Computed values

Crystal  Space group  Method  ΔH_f [eV atom⁻¹]
Ti6AlGa2N3  C2/c  GGA-PBEsol  -1.27
CoNi3SiGe  P3m1  MACE-MPA-0 (machine-learned potential)  -0.35